DFT-r2SCAN run on Si dangling bond (backed by two O and one Si) with added H near the interface of SiO2 on Si(111), 1.4 Å from interface 1 on the amorphous SiO₂ side (remark: one site in one model; shallow levels aren't counted; a lower structure may be missing) finished: charge state stable for all Fermi levels in the Si band gap = 0.00 e